Relaxed structures from a DFT study of a Ge dangling bond (backed by three O) near the interface of GeO2 on Ge(001)

They can include metastable forms and reference structures, such as a clean host or a free molecule. Learned potentials proposed many of the starting structures, and made any amorphous part.

A reaction's end (Ge124H9NO63), relaxed in r2SCAN:
197
Lattice="11.3532 0 0 0 11.3532 0 0.4811 -0.3806 28.5721" pbc="T T T"
O 8.089 2.2 0.031
O 5.054 4.782 0.142
H 4.291 9.355 0.073
O 5.809 0.582 0.515
O 3.16 2.844 0.839
O 8.606 8.26 0.783
H 11.168 5.511 1.09
Ge 7.177 1.396 1.322
Ge 2.03 7.469 1.296
Ge 9.811 9.471 1.341
Ge 1.953 1.673 1.432
Ge 4.279 4.033 1.546
Ge 3.844 9.212 1.508
Ge 10.205 4.451 1.62
Ge 7.45 7.168 1.654
Ge 8.611 11.217 2.625
Ge 0.195 8.39 2.71
Ge 3.02 11.206 2.725
Ge 0.182 2.779 2.773
Ge 2.947 5.662 2.752
Ge 5.887 2.78 2.87
Ge 5.732 8.402 2.86
Ge 8.713 5.656 3.069
Ge 10.064 1.284 4.09
Ge 4.463 1.261 4.191
Ge 1.562 4.219 4.208
Ge 1.515 9.892 4.177
Ge 7.199 9.893 4.17
Ge 7.248 4.18 4.327
Ge 4.402 6.935 4.278
Ge 10.207 7.067 4.322
Ge 3.014 2.743 5.56
Ge 8.705 2.705 5.609
Ge 2.964 8.437 5.595
Ge 8.67 8.492 5.596
Ge 0.099 11.274 5.602
Ge 0.199 5.587 5.709
Ge 5.804 5.561 5.72
Ge 5.853 11.266 5.671
Ge 1.559 1.345 6.983
Ge 10.099 4.142 7.049
Ge 7.265 7.041 7.02
Ge 4.404 9.829 7.032
Ge 7.28 1.327 7.069
Ge 4.391 4.121 7.084
Ge 1.605 7.018 7.087
Ge 10.06 9.872 7.068
Ge 2.974 -0.082 8.403
Ge 8.664 5.593 8.418
Ge 8.668 -0.08 8.513
Ge 0.172 2.737 8.458
Ge 5.843 2.727 8.475
Ge 3.003 5.577 8.5
Ge 5.835 8.424 8.458
Ge 11.493 8.425 8.458
Ge 1.586 9.845 9.841
Ge 4.388 1.307 9.853
Ge 10.118 1.331 9.903
Ge 1.571 4.147 9.904
Ge 7.259 4.19 9.85
Ge 4.446 6.995 9.898
Ge 10.069 6.988 9.867
Ge 7.232 9.84 9.906
Ge 0.192 -0.12 11.285
Ge 5.766 -0.108 11.291
Ge 3.011 2.723 11.309
Ge 8.694 2.802 11.259
Ge 5.844 5.555 11.31
Ge 11.485 5.572 11.287
Ge 3.012 8.444 11.269
Ge 8.655 8.398 11.302
Ge 7.188 1.406 12.581
Ge 1.583 7.008 12.641
Ge 1.624 1.261 12.725
Ge 4.413 4.154 12.745
Ge 7.232 6.976 12.736
Ge 10.123 9.811 12.682
Ge 10.096 4.17 12.753
Ge 4.376 9.839 12.778
Ge 8.618 -0.029 13.877
Ge 11.567 2.691 14.084
Ge 2.957 5.602 14.093
Ge 11.574 8.382 14.122
Ge 5.833 2.722 14.158
Ge 8.674 5.608 14.173
Ge 5.775 8.37 14.154
Ge 2.986 -0.117 14.283
Ge 7.311 9.869 15.305
Ge 10.064 1.241 15.357
Ge 1.619 4.118 15.503
Ge 7.248 4.168 15.568
Ge 4.268 7.013 15.625
Ge 10.18 6.967 15.573
Ge 4.508 1.259 15.674
Ge 1.548 9.763 15.718
Ge 9.159 8.951 16.562
Ge 10.895 10.765 16.714
Ge 8.939 2.87 16.758
Ge 3.317 3.031 16.939
Ge 11.342 5.258 16.905
Ge 5.634 5.454 16.897
Ge 6.017 11.11 16.907
O 10.069 4.098 17.304
Ge 2.926 8.375 17.28
O 4.492 4.239 17.527
H 6.891 0.594 17.837
O 6.364 6.42 18.205
O 8.365 8.806 18.154
O 10.892 0.17 18.329
O 8.477 2.125 18.303
H 0.562 5.589 18.263
O 2.487 2.497 18.414
Ge 4.681 9.694 18.378
O 2.07 7.385 18.561
O 3.933 11.066 19.222
O 10.645 7.485 19.317
O 6.782 3.889 19.546
Ge 9.182 8.42 19.647
O 5.47 8.72 19.649
O 1.123 9.679 19.696
Ge 8.283 2.988 19.8
Ge 6.354 7.215 19.769
Ge 0.936 7.947 19.791
Ge 11.129 10.788 19.89
Ge 2.635 2.965 20.092
O 9.687 3.946 20.178
O 3.88 4.176 20.269
O 9.71 9.891 20.436
O 7.953 7.502 20.462
O 1.17 3.758 20.587
Ge 5.543 4.379 20.706
Ge 3.988 0.193 20.888
O 11.617 0.724 20.921
O 5.699 6.101 20.972
O 2.957 1.574 21.087
O 8.06 1.85 21.105
O 5.638 0.607 21.303
Ge 10.964 3.792 21.364
O 1.205 7.462 21.451
O 3.501 10.194 21.867
Ge 6.594 1.85 22.056
O 5.902 3.458 22.152
O 10.857 5.291 22.224
O 5.684 8.368 22.522
Ge 11.317 0.97 22.643
O 10.624 2.579 22.571
Ge 0.398 6.655 22.793
O 10.382 10.9 23.034
Ge 4.432 9.459 23.142
O 1.412 0.993 23.621
O 3.376 2.976 23.585
O 10.426 7.514 23.619
O 7.041 1.458 23.683
O 7.698 6.356 23.676
Ge 6.108 7.116 23.701
O 4.658 6.091 23.897
O 1.691 6.234 23.902
H 3.896 3.671 24.007
O 3.232 8.595 24.072
O 5.07 10.779 24.099
O 7.977 10.238 24.399
Ge 3.195 6.907 24.522
Ge 6.638 0.005 24.564
Ge 2.107 2.29 24.561
Ge 9.212 6.678 24.608
Ge 9.623 10.867 24.62
H 9.092 1.856 24.717
O 0.93 3.539 24.874
N 9.792 1.23 25.097
O 6 8.179 25.109
O 10.011 5.22 25.165
O 10.368 9.746 25.704
O 2.845 1.62 26.003
Ge 11.264 4.34 26.019
O 8.67 7.577 26.025
H 9.972 1.471 26.062
O 6.533 0.57 26.215
O 3.166 6.668 26.259
O 1.664 10.347 26.345
Ge 7.015 7.948 26.493
O 0.596 7.762 26.755
Ge 11.608 9.463 26.868
Ge 2.667 0.237 27.034
O 10.459 3.096 26.967
O 0.913 5.144 27.217
O 6.301 6.562 27.266
Ge 1.81 6.656 27.4
O 4.196 10.822 27.405
O 6.778 9.36 27.491
Ge 5.941 10.918 27.504
H 8.916 -0.088 27.632
H 8.789 10.537 27.568
O 8.168 4.468 27.662
Ge 9.371 3.368 28.323
O 1.792 0.694 28.478
Ge 6.934 5.445 28.456
O 11.103 9.812 28.509

A reaction's end (Ge124H9NO63), relaxed in HSE06:
197
Lattice="11.3532 0 0 0 11.3532 0 0.4811 -0.3806 28.5721" pbc="T T T"
O 8.096 2.054 0.03
H 4.336 9.322 0.111
O 4.933 4.917 0.183
O 5.751 0.558 0.58
O 8.564 8.241 0.829
O 3.136 2.848 0.875
H 11.101 5.439 1.017
Ge 7.153 1.345 1.346
Ge 2.03 7.452 1.314
Ge 9.759 9.48 1.321
Ge 1.951 1.659 1.456
Ge 3.85 9.192 1.538
Ge 4.244 4.051 1.559
Ge 10.151 4.396 1.611
Ge 7.432 7.135 1.688
Ge 0.178 8.403 2.679
Ge 3.025 11.197 2.746
Ge 8.582 11.186 2.667
Ge 0.161 2.756 2.781
Ge 2.916 5.652 2.792
Ge 5.884 2.791 2.856
Ge 5.72 8.369 2.902
Ge 8.712 5.633 3.087
Ge 10.046 1.266 4.108
Ge 4.464 1.268 4.194
Ge 1.528 4.203 4.226
Ge 1.501 9.882 4.177
Ge 7.177 9.868 4.207
Ge 7.236 4.169 4.345
Ge 4.379 6.916 4.312
Ge 10.207 7.07 4.31
Ge 3.001 2.734 5.564
Ge 8.69 2.691 5.626
Ge 2.943 8.43 5.609
Ge 8.665 8.472 5.609
Ge 11.442 11.259 5.614
Ge 5.793 5.546 5.742
Ge 0.18 5.587 5.718
Ge 5.837 11.264 5.687
Ge 1.553 1.334 6.99
Ge 7.259 7.026 7.034
Ge 4.387 9.825 7.043
Ge 7.27 1.313 7.088
Ge 4.378 4.103 7.098
Ge 10.084 4.138 7.059
Ge 1.593 7.006 7.102
Ge 10.053 9.855 7.081
Ge 2.962 -0.09 8.419
Ge 8.654 5.582 8.437
Ge 8.662 -0.096 8.525
Ge 0.168 2.731 8.462
Ge 5.831 2.713 8.492
Ge 2.994 5.563 8.51
Ge 5.829 8.419 8.462
Ge 11.484 8.411 8.475
Ge 4.379 1.294 9.874
Ge 10.117 1.321 9.905
Ge 1.564 4.136 9.918
Ge 7.251 4.175 9.864
Ge 4.441 6.986 9.898
Ge 10.06 6.978 9.887
Ge 1.576 9.834 9.854
Ge 7.226 9.826 9.92
Ge 5.767 -0.118 11.307
Ge 11.532 -0.133 11.296
Ge 2.998 2.708 11.329
Ge 8.697 2.788 11.264
Ge 5.838 5.551 11.314
Ge 11.48 5.561 11.302
Ge 3.012 8.435 11.271
Ge 8.651 8.392 11.325
Ge 7.211 1.385 12.592
Ge 1.578 7.009 12.644
Ge 1.604 1.24 12.742
Ge 4.414 4.145 12.745
Ge 7.23 6.963 12.748
Ge 10.116 9.808 12.713
Ge 10.094 4.151 12.764
Ge 4.376 9.823 12.782
Ge 8.62 -0.039 13.934
Ge 5.859 2.719 14.14
Ge 11.543 2.665 14.108
Ge 2.952 5.597 14.08
Ge 11.576 8.381 14.139
Ge 8.676 5.593 14.179
Ge 5.783 8.367 14.163
Ge 2.974 -0.145 14.28
Ge 10.047 1.241 15.439
Ge 7.308 9.853 15.358
Ge 1.61 4.112 15.481
Ge 4.523 1.245 15.608
Ge 7.261 4.154 15.581
Ge 4.269 7.008 15.602
Ge 10.178 6.96 15.576
Ge 1.543 9.752 15.75
Ge 9.182 8.945 16.603
Ge 3.349 3.014 16.839
Ge 10.905 10.768 16.789
Ge 8.914 2.87 16.854
Ge 11.336 5.239 16.894
Ge 5.637 5.457 16.865
Ge 5.984 11.124 16.918
O 10.076 4.087 17.337
Ge 2.931 8.327 17.27
O 4.513 4.21 17.452
H 6.852 0.621 17.846
H 0.599 5.567 18.229
O 6.35 6.432 18.175
O 8.461 8.786 18.22
O 2.603 2.375 18.31
O 10.864 0.112 18.441
O 8.431 2.191 18.429
Ge 4.639 9.702 18.377
O 2.114 7.257 18.509
O 3.826 11.014 19.245
O 10.658 7.32 19.381
O 1.115 9.505 19.48
O 6.686 3.944 19.6
O 5.519 8.764 19.602
Ge 6.346 7.237 19.729
Ge 0.971 7.793 19.739
Ge 9.234 8.312 19.703
Ge 2.622 2.983 19.934
Ge 8.195 3.09 19.898
Ge 11.21 10.629 19.927
O 3.74 4.304 20.13
O 1.053 3.675 20.208
O 9.578 4.075 20.264
O 7.94 7.438 20.454
O 9.828 9.731 20.548
Ge 5.38 4.474 20.657
Ge 3.951 0.225 20.871
O 5.582 6.18 20.907
O 3.042 1.705 21.039
O 0.592 0.317 21.07
O 5.617 0.658 21.202
Ge 11.01 3.814 21.226
O 7.945 2.081 21.309
O 1.272 7.422 21.418
O 3.519 10.277 21.931
Ge 6.376 1.953 22.067
O 5.56 3.5 22.095
O 11.091 5.188 22.25
O 10.794 2.468 22.285
Ge 11.612 0.971 22.648
O 5.735 8.444 22.567
Ge 0.5 6.634 22.791
Ge 4.458 9.503 23.18
O 10.58 -0.088 23.5
O 1.746 1.205 23.516
H 8.838 2.247 23.472
O 10.497 7.463 23.566
O 7.772 6.452 23.693
O 6.526 1.684 23.761
Ge 6.194 7.226 23.762
H 4.183 3.338 23.927
O 1.771 6.253 23.921
O 4.782 6.183 23.977
O 3.288 3.612 24.145
O 3.28 8.592 24.077
O 5.086 10.771 24.187
N 9.104 2.085 24.434
O 8.058 10.674 24.511
H 9.98 2.574 24.565
Ge 9.286 6.733 24.625
Ge 3.271 6.909 24.555
Ge 6.567 0.184 24.654
Ge 2.18 2.408 24.706
Ge 9.668 -0.087 25.012
H 8.422 2.53 25.035
O 0.706 3.301 24.961
O 10.057 5.26 25.185
O 6.16 8.294 25.152
O 10.328 9.685 25.612
O 2.878 1.56 26.059
Ge 11.24 4.344 26.087
O 8.749 7.556 26.08
O 6.416 0.687 26.32
H 9.922 0.692 26.288
O 3.171 6.756 26.295
O 1.588 10.32 26.398
Ge 7.127 8.019 26.556
Ge 11.483 9.447 26.849
O 0.545 7.753 26.915
O 10.357 3.115 26.966
Ge 2.643 0.163 27.066
O 1.002 5.113 27.181
O 6.375 6.646 27.312
Ge 1.822 6.667 27.424
O 4.174 10.737 27.422
O 6.913 9.473 27.5
Ge 5.91 10.928 27.553
O 8.021 4.329 27.736
Ge 9.285 3.265 28.339
O 10.874 9.878 28.447
O 1.805 0.648 28.518
Ge 6.892 5.451 28.48

A reaction's end (Ge124H9NO63), relaxed in HSE06:
197
Lattice="11.3532 0 0 0 11.3532 0 0.4811 -0.3806 28.5721" pbc="T T T"
H 4.278 9.388 0.078
O 5.02 4.858 0.166
H 10.71 1.223 0.302
O 5.751 0.557 0.509
H 10.013 1.362 0.522
O 8.602 8.246 0.819
O 3.17 2.869 0.857
H 11.096 5.474 1.03
Ge 7.109 1.378 1.314
Ge 2 7.481 1.28
Ge 1.992 1.674 1.428
Ge 9.795 9.462 1.361
Ge 3.833 9.213 1.514
Ge 4.268 4.071 1.555
Ge 10.159 4.418 1.619
Ge 7.441 7.16 1.673
Ge 8.584 11.22 2.619
Ge 0.181 8.39 2.724
Ge 3.021 11.205 2.743
Ge 0.183 2.77 2.755
Ge 2.916 5.681 2.752
Ge 5.864 2.789 2.872
Ge 5.72 8.397 2.868
Ge 8.703 5.647 3.083
Ge 10.056 1.281 4.077
Ge 4.454 1.266 4.204
Ge 1.544 4.216 4.202
Ge 1.505 9.891 4.182
Ge 7.185 9.894 4.172
Ge 7.237 4.173 4.335
Ge 4.382 6.937 4.28
Ge 10.201 7.059 4.329
Ge 2.998 2.746 5.559
Ge 8.701 2.698 5.606
Ge 2.953 8.439 5.599
Ge 8.659 8.489 5.592
Ge 11.436 11.272 5.6
Ge 0.19 5.579 5.712
Ge 5.787 5.557 5.718
Ge 5.846 11.267 5.676
Ge 1.545 1.344 6.978
Ge 10.088 4.137 7.049
Ge 7.253 7.037 7.014
Ge 4.394 9.829 7.033
Ge 7.277 1.324 7.069
Ge 4.378 4.117 7.084
Ge 1.597 7.014 7.086
Ge 10.049 9.867 7.066
Ge 2.961 -0.083 8.399
Ge 8.653 5.59 8.413
Ge 8.661 -0.086 8.513
Ge 0.163 2.732 8.457
Ge 5.835 2.723 8.471
Ge 2.994 5.573 8.499
Ge 5.827 8.42 8.453
Ge 11.483 8.42 8.455
Ge 4.38 1.302 9.849
Ge 7.251 4.186 9.846
Ge 1.576 9.84 9.836
Ge 10.112 1.325 9.9
Ge 1.562 4.142 9.9
Ge 4.439 6.99 9.892
Ge 10.06 6.984 9.863
Ge 7.224 9.834 9.902
Ge 5.759 -0.115 11.285
Ge 11.535 -0.127 11.282
Ge 3.002 2.717 11.304
Ge 8.689 2.797 11.253
Ge 5.835 5.551 11.304
Ge 11.477 5.567 11.281
Ge 3.005 8.439 11.261
Ge 8.648 8.395 11.299
Ge 7.188 1.397 12.571
Ge 1.577 7.003 12.633
Ge 1.615 1.251 12.719
Ge 4.406 4.146 12.736
Ge 10.092 4.163 12.747
Ge 7.226 6.971 12.726
Ge 10.114 9.806 12.683
Ge 4.37 9.831 12.768
Ge 8.612 -0.034 13.881
Ge 5.831 2.713 14.139
Ge 11.559 2.682 14.079
Ge 2.95 5.594 14.083
Ge 5.772 8.365 14.144
Ge 11.57 8.377 14.113
Ge 8.67 5.604 14.159
Ge 2.977 -0.129 14.269
Ge 7.302 9.862 15.307
Ge 10.056 1.241 15.363
Ge 1.613 4.109 15.495
Ge 7.241 4.163 15.545
Ge 4.506 1.246 15.644
Ge 4.267 7.007 15.608
Ge 10.175 6.964 15.559
Ge 1.542 9.755 15.707
Ge 9.165 8.952 16.554
Ge 10.896 10.765 16.716
Ge 8.922 2.874 16.754
Ge 3.324 3.011 16.906
Ge 11.33 5.251 16.889
Ge 5.632 5.445 16.876
Ge 5.996 11.102 16.905
O 10.05 4.104 17.281
Ge 2.918 8.353 17.255
O 4.502 4.214 17.478
H 6.87 0.593 17.832
H 0.557 5.571 18.244
O 6.371 6.386 18.192
O 8.401 8.813 18.155
O 10.897 0.129 18.347
O 8.446 2.155 18.303
O 2.551 2.432 18.39
Ge 4.658 9.676 18.37
O 2.063 7.331 18.502
O 3.901 11.023 19.238
O 10.639 7.438 19.308
O 6.759 3.89 19.585
Ge 9.196 8.395 19.643
O 5.465 8.685 19.605
O 1.132 9.597 19.618
Ge 6.354 7.192 19.745
Ge 0.939 7.875 19.746
Ge 8.267 3.01 19.8
Ge 11.179 10.726 19.887
Ge 2.65 2.953 20.047
O 9.665 3.958 20.196
O 3.838 4.219 20.212
O 7.948 7.488 20.433
O 9.764 9.839 20.45
O 1.135 3.673 20.476
Ge 5.489 4.384 20.698
Ge 4.003 0.173 20.887
O 0.419 0.588 20.944
O 5.686 6.096 20.951
O 3.087 1.634 21.098
O 8.042 1.884 21.11
O 5.668 0.54 21.277
Ge 10.978 3.755 21.331
O 1.212 7.402 21.401
O 3.499 10.212 21.901
Ge 6.567 1.824 22.023
O 5.74 3.37 22.109
O 10.943 5.218 22.244
O 10.656 2.486 22.47
O 5.706 8.402 22.546
Ge 11.436 0.932 22.636
Ge 0.448 6.615 22.775
O 10.545 10.867 23.119
Ge 4.438 9.467 23.163
O 1.527 1.069 23.594
H 4.122 3.121 23.588
O 10.479 7.463 23.607
O 6.952 1.507 23.675
O 7.732 6.4 23.671
Ge 6.158 7.179 23.736
O 3.24 3.435 23.807
O 4.744 6.141 23.939
O 1.747 6.231 23.87
O 3.279 8.573 24.103
O 5.089 10.795 24.093
O 8.017 10.316 24.286
Ge 6.656 0.025 24.546
Ge 3.241 6.873 24.526
H 9.056 1.915 24.563
Ge 2.136 2.363 24.601
Ge 9.246 6.667 24.594
Ge 9.64 10.937 24.621
O 0.832 3.446 24.943
N 9.729 1.315 25.019
O 6.112 8.251 25.131
O 9.982 5.189 25.162
O 10.25 9.925 25.883
O 2.928 1.597 25.961
H 9.878 1.609 25.972
O 8.746 7.583 26.008
Ge 11.211 4.324 26.052
O 6.594 0.544 26.209
O 3.149 6.649 26.261
O 1.624 10.394 26.322
Ge 7.117 7.987 26.513
O 0.613 7.812 26.689
Ge 11.59 9.495 26.874
Ge 2.729 0.207 26.977
O 10.408 3.092 27.006
O 0.855 5.183 27.206
O 6.365 6.621 27.274
O 4.247 10.743 27.273
Ge 1.778 6.677 27.368
O 6.924 9.409 27.503
Ge 5.977 10.896 27.483
O 8.13 4.459 27.693
Ge 9.292 3.319 28.339
O 1.927 0.648 28.462
Ge 6.922 5.471 28.461
O 11.138 9.744 28.541
O 8.437 1.793 28.557
